Computed values

Li2LaScTe4 [P2/m] / r2SCAN (remark: doubtful) / mean electron mass 0.52 m_e
Ag3NbS2Te2 [Cmm2] / PBEsol / mean electronic relative permittivity 6.842 / long-wavelength refractive index (mean over directions) 2.616
MgPb2HgTe4 [P2/m] / LDA (VWN) / calculated band gap 0.0 eV
Al2B2P3Sb [R3m] / r2SCAN0 / volume 17 Å³/atom
Cd3SSe2 [C2/m] / HISS+SOC / calculated band gap 0.9 eV
K2IBr3 [C2/m] / B1WC / calculated band gap 3.1 eV
YScInN3 [P3m1] / LDA (remark: doubtful: it includes the strain energy of another functional's geometry) / energy of formation -1.4 eV/atom
Ge3Si2C [P3m1], under biaxial strain of -0.5% in the (10-10) plane / PBEsol / density of states within about 0.2 eV of the Fermi level 0.090 states/eV per atom / energy relative to the unstrained cell 0.557 meV/atom / mean in-plane stress, positive in tension -1.007 GPa
La3Bi6SbAs2 [C2/m], -0.5% biaxial strain in the (010) plane / r2SCAN / lowest optical phonon at the zone centre (negative if imaginary) 18.36 cm⁻¹
MoGaAs [P4/nmm] / r2SCAN+SOC / density of states within about 0.2 eV of the Fermi level 0.107 states/eV per atom
Ba2InPO6 [Fm-3m] / HSE06 (remark: without LO-TO splitting) / top optical phonon 770 cm-1
CdHgZn2S4 [Amm2] / Stillinger-Weber (force field) / volume 22 Å³/atom